DFT results

When a bilayer of GaSe-type Ga2SSe (Se-Ga-Ga-S from the bottom) on PtSe2 sliding from AbC AbbA to AbC BccB stacking (sites lettered from the bottom, anions in capitals, strained to a common lattice) is calculated with r²SCAN+rVV10 (remark: not checked against measurements), the lattice constant is 3.675 Å, the biaxial strain of the PtSe2 layer is -0.32 %, the biaxial strain of the GaSe-type Ga2SSe (Se-Ga-Ga-S from the bottom) layer is 0.31 %, the magnitude of the electrostatic potential step across a lone GaSe-type Ga2SSe layer on this lattice is 0.214 V, the change in the electrostatic potential step (vacuum above minus below) is -67.8 mV and the switchable 2D polarization (half the magnitude of the change in the vertical dipole per area) is 0.300 pC/m.